Calculated properties

formula; space group; system; functional; remark; result
ordered In2Si0.5Ge1.5O7; R-3m; -; r2SCAN; -; electron band mass 0.22 m_0
In6Ni3La; Pmmn; -; PBE; -; calculated E_CBM − E_VBM over the mesh k-points only (may exceed the true Eg, taken as 0 if below 0.1 eV) 0.00 eV
ZrSiC2; R3m; -; PET-MAD-S 1.6 (machine-learned potential); doubtful: the cell is unstable against strain in DFT; "Hill shear modulus 60.80 GPa; Young's modulus E in the Hill approximation 161.5 GPa; single-crystal elastic constant C11 273.8 GPa; single-crystal elastic constant C12 74.77 GPa; single-crystal elastic constant C13 95.65 GPa; single-crystal elastic constant C33 346.1 GPa"
ordered CuGa0.5Al0.5O2; P-3m1; -; MACE-MPA-0 (machine-learned potential); without LO-TO splitting; maximum zone-center phonon frequency (no LO-TO splitting) 724 cm⁻¹
Au3RbSe2; P-3m1; +1.2% (0001) biaxial strain; PBEsol; without LO-TO splitting; maximum zone-center phonon frequency (no LO-TO splitting) 246 cm⁻¹
YAlN2; P4/mmm; -; PBEsol; -; electron band mass 0.10 m_0
ordered In0.5Al1.5O3; R3; +2% (0001) biaxial strain; GW (G₀W₀@PBEsol); -; calculated Eg^dir 5.484 eV
InTi2C MAX phase; -; -1.5% (11-20) biaxial strain; PBEsol; -; mean atomic volume 14.3 Å³/atom
Ni2PdPtFe2; P2/m; shear strain of +2.25% between the [001] and [010] directions; LAK; -; "density of states N(E) averaged over approximately EF ± 0.2 eV 0.685 states/eV per atom; spin polarisation near the Fermi level -57.37 %; max. atomic spin moment ms 3.221 Bohr magnetons"
BiP6; C2/m; -; PBEsol; -; density of states N(E) averaged over approximately EF ± 0.2 eV 0.405 states/eV per atom
Cs2CoSiO4; Cmc21; -; PBE+U; -; total magnetic moment per atom 0.00 μB/atom
PbCoTb; Pmc21; -; PBE; -; "lattice parameter a 4.731 angstrom; length of lattice vector b 7.454 angstrom; lattice parameter c 7.346 angstrom"